Calculated properties

PdNi6Ag3Sn2 (No. 164) by SevenNet-0 (machine-learned potential) → bulk modulus B 136 GPa
wolframite-type MgMoO4 (P2/c) by SevenNet-l3i5 (machine-learned potential) → VRH shear modulus G 46.54 GPa, Hill Young's modulus E_H 124.7 GPa, isotropic Poisson ratio (VRH) 0.339, longitudinal wave speed c_L in a polycrystal 6.535 km/s, aggregate shear-wave velocity V_S 3.223 km/s, elastic Debye temperature θ_D 478.9 K
PbSnZnSe3 (I4mm), at 2 GPa by DFT (PBEsol) (remark: doubtful: the average over energy may be far from the value at the Fermi level itself, and can even change the other way) → N(E) within ~0.2 eV of E_F 0.144 states/eV per atom
Ta3NbW2Pt2 (Pmm2) by HSE12s → calculated electronic band gap 0.00 eV